compound; space group; system; functional; remark; formation energy with Fermi level at valence band top (charge +1) [eV]; formation energy with Fermi level at valence band top (charge 0) [eV]
ordered Mg0.5Cd0.25Zn0.25O; I-42m; substitutional indium impurity at the cadmium site, at the chemical potential limit most favorable to the defect; r2SCAN with HSE06 band edges; further charges may be stable; -2.28; 0.64